Computed values

Sc2Bi2Sb2Te9, 2D sheet; MS1; EA 4.16 eV
trigonal ordered Mg0.25Hg0.25Zn0.5Te in P3m1, (11-20) facet, 6.6 Å thick; DFT-HSE06; EA 3.32 eV
6H-lead iodide, 2D sheet, 1L; rev-vdW-DF2; EA 3.98 eV
monoclinic ordered Cd0.4Zn0.6S in C2, (100) facet, 8.8 Å thick; HISS; EA 3.91 eV
ordered Hf0.8Zr0.2S1.6Te0.4, neutral S vacancy (V_S) (site 2 of 4) in a sheet, supercell size: 30 atoms; DFT-r2SCAN; EA 4.74 eV
hexagonal SrHOI in P6_3mc, (11-20) facet, 4.2 Å thick; DFT-HSE06; EA 1.83 eV
monoclinic ordered InGaS1.5Se1.5 in C2, (100) facet, 4.8 Å thick; DFT-r2SCAN; EA 5.10 eV
orthorhombic La3PAs2 in Immm, (001) facet, 12.9 Å thick; HSEsol (remark: doubtful: this k-mesh is coarse for a metal); EA 3.58 eV